First-principles data

When CoNiAu2Sn8 (space group I4/mmm) is calculated with AM05 (remark: doubtful: it includes the strain energy of another functional's geometry), the energy of mixing from CoAuSn4 and NiAuSn4 in the P4/mmm structure is -0.920 meV/atom.